DFT results

PBEsol run on Ga3AlIn4Sb8 (I-4m2) finished: volume = 31.6 Å³/atom
rev-vdW-DF2 run on PtSn3Se8 (C2/m) finished: volume = 25.0 Å³/atom
PBE+D3 run on 1T-tin(IV) selenide (P-3m1), ultrathin sheet, 3-layer slab finished: ionization energy = 5.90 eV
PBE0@PBE run on LiGaS2, (11-20) film, about 8 Å thick (on the ordered crystal's own axes) finished: ionization energy = 7.20 eV
PBE+D3(BJ) run on vanadium(V) oxide arsenate (Pmn21), Mo substitutional on As (Mo(As)), 1/4 substitution finished: net spin moment of the cell = 1.001 μB, largest spin moment on one atom = 0.578 μB
PET-OMat-S+D3(BJ) (machine-learned potential) run on AlGa3P2As2 (010) surface (Cm), 9.8-Å-thick slab finished: surface energy = 0.95 J/m2
PBE run on wurtzite gallium(III) nitride (P63mc), Si substitutional on N (SiN), 1/18 substitution finished: substitution energy = 5.05 eV
PBEsol run on CuCr4FeS8 (F-43m), P substituting for S (next to 3 Cr and 1 Cu), 12.5% P (remark: not the ground state) finished: density of states within about 0.4 eV of the Fermi level = 0.542 states/eV per atom, spin polarisation near the Fermi level = -6.75 %, net spin moment of the cell = 13.46 μB, largest spin moment on one atom = 2.821 μB
optB86b-vdW run on Ag3CuCo4 (P-6m2) (remark: doubtful: it includes the strain energy of another functional's geometry) finished: formation energy = 0.43 eV/atom
MEAM (force field) run on iron platinum (11-20) surface (R-3m), 8.1-Å-thick slab finished: surface energy = 2.62 J/m2
PBEsol run on Co2MoNb3 (110) surface (Fmm2), 6.4-Å-thick slab finished: work function = 4.35 eV
RPBE+D3 run on PbGe5 (110) surface (C2/m), 8.0-Å-thick slab (remark: doubtful: it includes the strain energy of another functional's geometry) finished: surface energy = 0.70 J/m2
PBEsol run on Rh3Te4 (C2/m) (remark: doubtful) finished: formation energy = -0.40 eV/atom
PW91 run on Ge2Si (Imma), As substituting for Ge (next to 4 Ge), 1 in 20 (remark: doubtful: it includes the strain energy of another functional's geometry) finished: substitution energy = 0.59 eV
MACE-MPA-0+D3(BJ) (machine-learned potential) run on MgZnO2 (P-4m2), Ag substituting for Mg, 1 in 8 finished: substitution energy = 5.84 eV
PBE run on Co2RhRu (110) surface (P4/mmm), 7.4-Å-thick slab finished: net magnetic moment = 0.80 μB/atom